Calculations on Cr on Si's site at the Si core of the Frank partial of vacancy type in SiC in P63mc (4H polytype, b = 1/4[0001], ξ along ⟨11-20⟩, faulted (0001) plane, lowest-energy core among those searched, 12.3 Å line length per defect) with HSE06 on r2SCAN geometries (remark: not checked against measurements) yield a most stable charge state (at the core, Fermi level at mid-gap) of -1 e, a most stable charge state (in the bulk, Fermi level at mid-gap) of 0.00 e, a transition level above the bulk valence band (0/-1, at the core) of 1.41 eV, a transition level above the bulk valence band (+1/0, in the bulk) of 0.03 eV, a transition level above the bulk valence band (0/-1, in the bulk) of 2.38 eV and a transition level above the bulk valence band (-1/-2, in the bulk) of 3.01 eV.